First-principles data

According to PET-OMAD-S (machine-learned potential), HfNbC in R3m (on the lattice of TiNbC) (remark: without LO-TO splitting) has a highest Γ-point phonon frequency of 685 cm-1.
At the r2SCAN level, SnHgAu$_{2}$Te$_{4}$ in I$\bar{4}$2m, No. 121 (remark: without LO-TO splitting) shows a highest Γ-point phonon frequency of 173 cm-1.
According to PBEsol, In$_{3}$AgP$_{2}$Se$_{2}$ in P$\bar{4}$m2, No. 115 (remark: without LO-TO splitting) has a highest Γ-point phonon frequency of 317 cm-1.
At the rVV10 level, Pt$_{3}$MgS$_{8}$ in R$\bar{3}$m, No. 166 (remark: without LO-TO splitting) shows a highest Γ-point phonon frequency of 327 cm-1.